First-principles data

[B2GP-PLYP-D3(BJ)//ωB97X-D3(BJ)] gaseous RhS, name: rhodium monosulfide (remark: not checked against measurements): first vertical ionization energy = 8.54 eV, adiabatic ionisation energy = 8.55 eV, vertical first electron affinity = 1.43 eV, EA_ad = 1.42 eV, negative-ion vertical detachment energy = 1.45 eV
[transition-state theory on optB88-vdW//r2SCAN+rVV10] clean Cu(111), reaction HfCp(NMe2)3 → C11H22HfN3* + H* (by C-H scission; HfCp(NMe2)3 = (cyclopentadienyl)tris(dimethylamido)hafnium) at a full inhibitor layer of acetic acid (bound by AcOH → C2H3O2* + ½ H2; 6.7 per nm²), less one molecule per cell,, 1.48 nm² supercell, gas pressure 10 Pa (remark: not checked against measurements; an unconfirmed saddle; with estimated vibrations): Ea(from adsorbed state, 250 °C) in the Arrhenius rate law = 1.09 eV, decadic logarithm of the rate coefficient in s⁻¹ for reaction out of the adsorbed state at 250 °C = 2.2, log10 γ (γ = reaction probability per collision) at 250 °C = -9.7
[ωB97X-D3(BJ)] post-reaction complex of the ligand exchange MoO2F2 + Al(C2H5)3 → MoO2(C2H5)F + Al(C2H5)2F in the gas phase, total electron spin 0: Mo-F bond length (bond that breaks during the reaction) = 2.27 Å, molybdenum-fluorine bond order from Mayer analysis for the bond that the reaction breaks = 0.28, Al-C bond length (bond that breaks during the reaction) = 3.88 Å, aluminum-carbon bond order from Mayer analysis for the bond that the reaction breaks = 0.00, distance between the Mo and C atoms that become bonded in the reaction = 2.08 Å, Mayer bond order of the Mo–C bond formed in the reaction = 1.10
[harmonic transition-state theory on r2SCAN+rVV10//rev-vdW-DF2] CH3Br* → CH3* + Br* on C49 TiSi2(021) (Si-terminated, a < c < b setting) (remark: the same calculation in rev-vdW-DF2 missed its lab check on barriers): log10 of the forward rate constant in s⁻¹ at 200 °C = 6.7, log10 of the forward rate constant in s⁻¹ at 300 °C = 7.9, log10 of the forward rate constant in s⁻¹ at 400 °C = 8.7, log₁₀(k_−1/s⁻¹), reverse step, per site with θ = 1 for each reacting adsorbate, T = 300 °C = -13.4, log10 of the reaction probability per gas-surface collision at 300 °C = -4.4
[r2SCAN on r2SCAN+rVV10 geometries] (Si_Hf, V_O) defect pair at the 180° domain wall parallel to (010) in the polar orthorhombic Pca2₁ phase of Hf0.5Zr0.5O2, tetragonal pattern preserved, polar layers aligned, layered cation ordering along c, charge state 0, defect at (0, 0, 0) and (0.25, -0.25, 0.25) in the nonpolar parent cell, 3-fold coordinated O site, one defect per 53 Å² of wall area (remark: not checked against measurements; the defect partly reverses its neighbours): magnitude of ΔE between the domains on either side of the wall = 0.336 eV
[LC-ωPBE-D3(BJ)/SMD//B3LYP-D4] Si(CH3)(OSiH3)3 + H2O2 reaction yielding Si(CH3)(OOH)(OSiH3)2 + SiH3(OH) in water, 1 M in pure H2O, no dissociation, no explicit solvent waters (remark: checked against only a few measurements): free-energy change ΔG from reactants to products at 25 °C = 33.8 kJ mol⁻¹
[harmonic transition-state theory on rev-vdW-DF2] reaction cyclo[CH(SiCl2)CHCHCHCH]* → cyclo[CH(SiCl)CHCHCHCH]* + Cl* on Ni/Si-terminated NiSi(010) (axes b < a < c) (remark: this method missed its lab check on barriers; the saddle has no imaginary mode on a rigid slab): log10 of the forward rate constant in s⁻¹ at 200 °C = 9.3, log10 of the forward rate constant in s⁻¹ at 300 °C = 9.8, log10 of the forward rate constant in s⁻¹ at 400 °C = 10.3, log₁₀(k_−1/s⁻¹), reverse step, per site with θ = 1 for each reacting adsorbate, T = 300 °C = 7.8
[PBEsol on rescaled r2SCAN geometries] one additional F atom incorporated in an amorphous Ta4N5 matrix, in one cell, at the highest saddle of the easiest endless path, with nearby atoms Ta 2.00, Ta 2.15, N 2.16, N 2.21 Å away, without zero-point energy (remark: not checked against measurements; for H in metallic glasses such barriers are mostly above the measured ones; a learned potential made the glass): permeation activation energy (per atom, referenced to gas-phase F2) = -1.03 eV, diffusion activation energy ED = 2.95 eV
[ωB97M-V/SMD//B3LYP-D4] second intermediate in the aqueous oxidation of the Si-Sn bond of SiH2(OH)-SnH3 (a cluster model of SiGeSn) by HO2⁻, 3 further explicit waters, etchant at 1 mol/L, multistep oxidation; at this point: with the bond broken and a new group on the center: central Si atomic charge (IAO) = 1.37 e, intrinsic atomic orbital (IAO) charge of the departing tin = -0.15 e
[CCSD(T)//ωB97X-D3(BJ)] electron-induced dipolar dissociation of gaseous MoClBr4 into Cl⁻ and MoBr4⁺ (remark: not checked against measurements; some of this molecule's thresholds have a large triples correction): thermodynamic threshold energy at 0 K = 6.71 eV
[ωB97M-V//ωB97X-D3(BJ)] gas-phase reaction of MoF6 with HN(CH3)2 to form Mo(N(CH3)2)F5 by proton transfer and HF elimination (remark: this method missed its lab check on transition metals' reaction enthalpies): enthalpy change from reactants to products at 298 K = -11.0 kJ mol⁻¹, ΔG_rxn (100 °C, 1 bar) = -13.2 kJ mol⁻¹, ΔG_rxn (200 °C, 1 bar) = -13.0 kJ mol⁻¹, ΔG_rxn (300 °C, 1 bar) = -12.7 kJ mol⁻¹, ΔG_rxn (400 °C, 1 bar) = -12.5 kJ mol⁻¹
[LAK on r2SCAN geometries] amorphous InGaZnO4 quenched at 3 K/ps, O atom (bonded to 2 In, 1 Ga and 1 Zn at 1.88 to 2.21 Å), undefected host, quenched structure no. 8 (remark: such values missed their lab check; a learned potential made the glass; the sign means little, as η is near 1): ¹⁷O quadrupole coupling C_Q (eQV_zz/h) = 1.70 MHz
[transition-state theory on r2SCAN+rVV10] amorphous SiO2 surface bearing 4.1 OH per square nanometer, etch step (*O)2Si(OH)2 + H2O(g) → (*O)Si(OH)3 + *OH (H2O breaking the Si-O back bond; once the site has reacted with 1 H2O), at the Si atom initially coordinated to four O atoms at 1.61, 1.63, 1.63 and 1.63 Å, breaking the 1.63 Å bond, 1.45 nm² supercell (remark: this method missed its lab check on barriers; one patch of a glass that a learned potential made; one site of one small amorphous model; the surface is metastable, as it has a lower form): base-10 logarithm of the reaction rate in s⁻¹ per unoccupied site, starting from the gaseous reactant at 1 Torr and 250 °C = -6.9, base-10 logarithm of the reaction rate in s⁻¹ per unoccupied site, starting from the gaseous reactant at 1 Torr and 600 °C = -3.4, decadic logarithm of the barrier-crossing rate constant in s⁻¹ from the adsorbed state at 25 °C = -14.0, decadic logarithm of the barrier-crossing rate constant in s⁻¹ from the adsorbed state at 250 °C = -2.9, decadic logarithm of the barrier-crossing rate constant in s⁻¹ from the adsorbed state at 600 °C = 3.0
[ωB97M-V//ωB97X-D3(BJ)] gas-phase dissociation NMe2 → NMe + CH3, parent molecule: dimethylaminyl radical (remark: not checked against measurements): bond dissociation energy D_0 = 3.08 eV
[PBEsol ΔSCF on HSE06 geometries] orthorhombic HfO2(100) on amorphous SiO2, O atom (bonded to 1 Si at 1.66 Å and 2 Hf at 2.06 to 2.32 Å; 2.9 Å from the defect's centre; 0.2 Å into the amorphous SiO2 from the interface) at interstitial O (charge -2; 0.6 Å into the amorphous SiO2 from the interface) in a stack (remark: atoms' shifts narrowly missed their lab check; one small model of the interface): ΔEB(O 1s) relative to the same atom in the defect-free system = -0.49 eV, initial-state part of the defect-induced O 1s BE shift (same atom, with vs. without the defect) = -0.51 eV, O 1s chemical shift due to final-state effects, relative to the same atom in the defect-free system = 0.02 eV
[harmonic transition-state theory on optB88-vdW//rev-vdW-DF2] the reaction Al(CH3CH(CH3)O)I* → AlI* + CH3CH(CH3)O* on Al-terminated Al3Ti(110) (remark: the same calculation in rev-vdW-DF2 missed its lab check on barriers; the saddle has no imaginary mode on a rigid slab): log10 of the forward rate constant in s⁻¹ at 200 °C = 4.2, log10 of the forward rate constant in s⁻¹ at 300 °C = 5.7, log10 of the forward rate constant in s⁻¹ at 400 °C = 6.7, log₁₀(k_−1/s⁻¹), reverse step, per site with θ = 1 for each reacting adsorbate, T = 300 °C = 10.2
[r2SCAN ΔSCF on r2SCAN+rVV10 geometries] clean Mo(110), C atom (in C2H5N; bonded to 2 H and N, and to 3 Mo of the surface) of the adsorbed product of the step NMe2* → MeN=CH2* + H* (earlier: NMe2 is adsorbed alone), adsorbate coverage of 0.89 per nm² (remark: its lab check passed, but had no case like this; the product may have lower forms): C 1s core-level binding energy relative to EF (calibrated against one experimental peak) = 284.90 eV
[PBEsol + transition-state theory with r2SCAN vibrations] Al3Zr (I4/mmm), ZrAl3-type (D0_23), 0.2 at.% Al-rich (remark: the same calculation in r2SCAN missed its lab check on diffusion in compounds; a lower path may exist): Ea of Al net-transport diffusivity (not tracer) at 300 °C, ⊥ c = 2.60 eV, log10 of the mass-transport (not tracer) diffusion coefficient of Al in cm²/s at 100 °C in the basal plane = -36.7, log10 of the mass-transport (not tracer) diffusion coefficient of Al in cm²/s at 300 °C in the basal plane = -24.4, log10 of the mass-transport (not tracer) diffusion coefficient of Al in cm²/s at 400 °C in the basal plane = -21.0
[ωB97X-D3(BJ)] gaseous FeF(CO)3⁺, quintet, cation of: tricarbonylfluoroiron: E_ZPE = 0.646 eV, lowest harmonic frequency = 36 cm⁻¹, max. harmonic vib. freq. = 2347 cm⁻¹
[ωB97M-V//ωB97X-D3(BJ)] the gas-phase ion-pair formation e⁻ + NbO(NH2)2 → Nb(NH2)2⁺ + O⁻ + e⁻ (remark: not checked against measurements; unsure, as CCSD(T) disagrees): thermodynamic threshold energy at 0 K = 12.59 eV
[r2SCAN-D4//ωB97X-D3(BJ)] gas-phase dissociative electron attachment e⁻ + BH2(NMe2) → BH(NMe2)⁻ + H (remark: not checked against measurements): thermodynamic threshold energy at 0 K = 4.55 eV
[r2SCAN+rVV10] polar orthorhombic Hf0.5Zr0.5O2 whose cation sites are 12.5% La and 6.25% Si, with 3.12% of the O sites vacant to compensate, zero external stress, random alloy modelled by one Hf13Zr13La4Si2O62 SQS: density ρ = 7.571 g/cm3, effective polar-mode frequency = 277 cm⁻¹
[HSE06 on r2SCAN+rVV10 geometries] wz-AlN with a cation-site Sc concentration of 16.7%, (0001) thin film under +3% biaxial strain, one quasirandom Al40Sc8N48 supercell (remark: this method missed its lab check): calculated Eg (counting any defect levels) = 4.56 eV
[HSE06] an As vacancy near the interface of Al2O3 on cation-terminated In0.5Ga0.5As(001), 1.9 Å into the In0.5Ga0.5As from interface 2, the lower cation-terminated (001) face of In0.5Ga0.5As against Al2O3, at a site bonded to 2 Ga + 2 In (remark: one site in one model; shallow levels aren't counted; includes a wider rearrangement of the stack; the defect moves or rebonds away from this site): stable charge state at the VBM of In0.5Ga0.5As = 3 e, stable charge state at the CBM of In0.5Ga0.5As = 1 e